DFT results

cubic hafnium(IV) nitride, temperature: 300, bands: hse06, carriers: electrons, doping: 19 by phonons at Γ and the response to a field (r²SCAN) => static dielectric constant ε_s (AMSET input) 41.0, effective energy of the polar optical phonons 73 meV
NbHS2 [R3m] by phonons at Γ and the response to a field (r²SCAN+rVV10) => static dielectric constant ε_s (AMSET input) 10.2, effective energy of the polar optical phonons 51 meV
3R-zirconium dichloride [R3m], temperature: 600, carriers: holes, doping: 20 by phonons at Γ and the response to a field (r²SCAN+rVV10) => static dielectric constant ε_s (AMSET input) 9.2, effective energy of the polar optical phonons 39 meV
NaInS2 [R-3m], temperature: 300, bands: hse06, carriers: holes, doping: 19 by phonons at Γ and the response to a field (r²SCAN) => static dielectric constant ε_s (AMSET input) 13.7, effective energy of the polar optical phonons 37 meV